intermetallic Ca3Ag2Al in P4/mmm; r2SCAN+SOC; density of states within about 0.2 eV of the Fermi energy: 0.618 states/eV per atom
ordered W0.5Mo0.5Si0.5Ge1.5 in Cm; r²SCAN; density of states within about 0.2 eV of the Fermi energy: 0.137 states/eV per atom; isotropically averaged Drude plasma energy: 2.433 eV; ρ × λ (directional average): 49.97 10⁻¹⁶ Ω m²